Cs2AgCl7 [I4/mmm] | r²SCAN (remark: doubtful) | orientationally averaged electronic relative permittivity εr,∞: 4.791 | direction-averaged n(0): 2.189
BaSrI4 [R-3m] | PBEsol | orientationally averaged electronic relative permittivity εr,∞: 4.052 | direction-averaged n(0): 2.013 | birefringence (ne − no): -0.001
YCdCu [I4mm, No. 107] | PBEsol | room-temperature resistivity: 38.4 micro-ohm cm
W₂IrNi [Pmm2, No. 25] | r²SCAN (remark: doubtful: differences from other cells or methods may come from unequal k-meshes, smearings or other settings) | lowest Γ-point phonon frequency excluding acoustic modes (imaginary reported as negative): 90.63 cm^-1
KTlS3 [Cmc21], +1.12% shear strain between [001] and [010] | LDA | calculated smallest valence-to-conduction band gap at the same k-point: 0.641 eV
ZrWFe₂ [P4/mmm, No. 123] | PBEsol | formation enthalpy: -0.02 eV/atom
TiSi₄C₅ [R3m, No. 160] | PET-OMat-S+D3(BJ) (machine-learned potential) | formation enthalpy: -0.21 eV/atom
MgBi₂S₆ [C2/m, No. 12] | MACE-MPA-0 (machine-learned potential) | lowest Γ-point phonon frequency excluding acoustic modes (imaginary reported as negative): -79.34 cm^-1